Calculations on tetragonal Ta3Mn (P4/mmm) with PBEsol+DMFT yield a calculated energy band gap of 0.0 eV.

Calculations on tetragonal InAl4Sb5 (I-4m2) with DD-r2SCANH yield a calculated energy band gap of 1.8 eV.